Simulation summary

Compound	Space group	Method	Real relative permittivity (n² − k²) at 633 nm	ε″(633 nm)
CuNiTiMg	F-43m, no. 216	r²SCAN	2.9	20
CoSmAsO	P4/nmm, no. 129	r²SCAN	2.3	10
Ca2PtZn	Amm2	r²SCAN	-3.0	11
Sc4La2Si3O2	I4/mmm, no. 139	r²SCAN	7.6	13
CuIr4Ti5	P4/mmm, no. 123	r²SCAN	5.6	12
Zr3NiPt2Zn2Al	Amm2	r²SCAN	-1.3	29
Zr3Pd4Ga4	Immm	r²SCAN	-2.6	20
CaAg2Al3	P6/mmm	r²SCAN	-9.4	20